Calculations on an In atom (bonded to 4 O and 1 H; to 5 O without the defect; 1.97 Å from the defect) at an O vacancy holding one H (charge -1; as H on metal; the missing O was bonded to 1 In and 2 Zn; nearest metals Zn at 1.9 Å, In at 2.2 Å, Zn at 2.4 Å, Ga at 3.0 Å and Zn at 3.5 Å) in amorphous InGaZnO4 with r2SCAN (remark: not checked against measurements; a learned potential made the glass; metals trap two of the electrons, and in HSE06 such forms are almost never as stable as charge +1; without the cell's charged background, about 0.2 eV higher per unit of positive charge; with the core hole its sign may differ) yield an initial-state In 1s binding-energy shift (relative to its element's mean in the defect-free film) of 0.58 eV and an initial-state In 1s binding-energy shift (relative to the same atom without the defect) of 0.47 eV.